Task: estimate the r2SCAN+rVV10 result for Cu3Na3P2 (space group R-3m, No. 166).
Answer: minimum optical phonon frequency at q = 0 100 cm-1 and top of the phonon spectrum at Γ with the LO–TO correction applied 415 cm-1